First-principles data

r2SCAN run on Tl3Mn2CrS6 (space group C2/m) finished: resistivity times mean free path along worst axis = 58.8 ×10⁻¹⁶ Ω m², spin polarisation of current = 99 %
r2SCAN run on HoGa (space group Cmcm) finished: resistivity times mean free path along worst axis = 29.2 ×10⁻¹⁶ Ω m², spin polarisation of current = 36 %
r2SCAN run on Ti5NbSn2 (space group I4/mmm) finished: resistivity times mean free path along worst axis = 27.5 ×10⁻¹⁶ Ω m²
r2SCAN run on Zr3Te (space group P4/mmm) finished: resistivity times mean free path along worst axis = 17.4 ×10⁻¹⁶ Ω m²